[LDA on r²SCAN+rVV10 geometries] a free-standing (101) film of 6 cation layers cut from tetragonal (P42/nmc) HfO2, indexed on a 3.6 × 3.6 × 5.2 Å cell, bare, doped with 1 Ba for Hf and 1 O vacancy per 45 Å² cell, dopants in the middle layers (remark: not checked against measurements; includes the doped film's leaving its phase): unsigned change in vacuum-level step relative to the undoped film = 0.44 eV
[r²SCAN+rVV10] unsupported 6-cation-layer ZrO2 (101) slab cleaved from the tetragonal P42/nmc phase, indexed on a 3.6 × 3.6 × 5.2 Å cell, 2 H2O adsorbed on each face, 1 Sr substituting for Zr and 1 O vacancy per 45 Å² cell, dopants in the central layers (remark: not checked against measurements; includes a rearrangement of a face; sensitive to the arrangement of H): unsigned change in vacuum-level step relative to the undoped film = 0.13 eV